Simulation summary

crystal	space group	system	functional	remark	result
alpha-quartz silicon dioxide	P3_221	S-F pair (SO–FO), total spin moment of 1 μB in the 0 charge state and 0 μB in the -1 charge state, with a metastable structure in the -1 charge state	HISS	one charge is never the lowest (negative U); such values missed their lab check	vertical emission energy for recombination of a conduction band electron with the defect in charge state 0 0.65 eV; vertical absorption energy for exciting an electron from the defect at charge -1 to the conduction band 5.25 eV; E_em for hole capture at q = -1 (vertical, if radiative) 3.73 eV; vertical valence-band-to-defect transition energy, initial charge 0 8.33 eV
baddeleyite-type hafnium dioxide	-	W-Si pair (WHf–SiHf), total spin moment of 2 μB in the -2 charge state and 1 μB in the -3 charge state, with a metastable structure in the -2 charge state	DD-r²SCAN	the pair isn't bound at some charges; the host also self-traps holes; such values missed their lab check	E_em for hole capture at q = -3 (vertical, if radiative) 5.09 eV
alpha-aluminium oxide	R-3c	vacancy-Ge pair (VO–GeAl), M_tot = 0 μ_B at q = +1, M_tot = 1 μ_B at q = 0	DFT (r2SCAN)	such energies were too low in their lab check	vertical emission energy for recombination of a conduction band electron with the defect in charge state +1 0.94 eV; vertical absorption energy for exciting an electron from the defect at charge 0 to the conduction band 3.56 eV; E_em for hole capture at q = 0 (vertical, if radiative) 3.59 eV; vertical valence-band-to-defect transition energy, initial charge +1 6.21 eV
4H-silicon carbide	-	Sc-P pair (ScSi–PC), on the quasi-cubic site of C and the quasi-cubic site of Si, net spin 1 μB at charge +1 and 0 μB at charge 0	HISS	such values missed their lab check	vertical emission energy for recombination of a conduction band electron with the defect in charge state +1 2.65 eV; vertical absorption energy for exciting an electron from the defect at charge 0 to the conduction band 3.61 eV; E_em for hole capture at q = 0 (vertical, if radiative) 0.07 eV; vertical valence-band-to-defect transition energy, initial charge +1 1.03 eV
bixbyite indium sesquioxide	Ia-3	Cd substituting for In (CdIn), In site surrounded by 6 O atoms averaging 2.19 Å away, m_tot(q = 0) = 1 μB, m_tot(q = -1) = 0 μB	DFT (r2SCAN)	such energies were too low in their lab check	vertical emission energy for recombination of a conduction band electron with the defect in charge state 0 0.58 eV
monoclinic gallia	-	H-vacancy pair (H_{i}–Va_{Ga}), Ga site, CN = 4 (O), d_avg = 1.84 Å, M = 2 μB (q = 0), 1 μB (q = -1), metastable at q = 0	hybrid DFT (HSE06)	one charge is never the lowest (negative U); the spin is unsure; the host also self-traps holes; such energies were too low in their lab check	E_em for hole capture at q = -1 (vertical, if radiative) 0.06 eV; vertical valence-band-to-defect transition energy, initial charge 0 2.58 eV
sinoite (disilicon dinitride oxide)	-	C substituting for N (CN), M_tot = 0 μ_B at q = +1, M_tot = 1 μ_B at q = 0	hybrid DFT (HSE06)	a lower electronic state was found; such energies were too low in their lab check	vertical emission energy for recombination of a conduction band electron with the defect in charge state +1 5.70 eV; vertical valence-band-to-defect transition energy, initial charge +1 0.90 eV
beta-silicon nitride	-	Si-Al pair (SiN–AlSi), N site, CN = 3 (Si), d_avg = 1.73 Å, M = 1 μB (q = +3), 0 μB (q = +2), metastable at q = +3	HISS	it has rearranged away from the named sites; one charge is never the lowest (negative U); such values missed their lab check	vertical emission energy for recombination of a conduction band electron with the defect in charge state +3 5.19 eV; vertical valence-band-to-defect transition energy, initial charge +3 1.44 eV